First-principles data

SiH3(NiPr2) on clean Ta-terminated θ-TaN(0001) (molecular adsorption, coverage 1.12 nm⁻²) was studied in rev-vdW-DF2 (remark: the surface is metastable, as it has a lower form; at best metastable, as a reacted form is lower in r2SCAN+rVV10), where its shortest bond from adsorbate Si to surface Ta equals 2.59 Å.
adsorbed SiCl2 on Si-terminated TaSi2(10-12) was studied in rev-vdW-DF2, where its shortest bond from adsorbate Si to surface Ta equals 2.53 Å, its shortest bond from adsorbate Si to surface Si equals 2.53 Å and its Cl-Si bond length within the adsorbate equals 2.08 Å.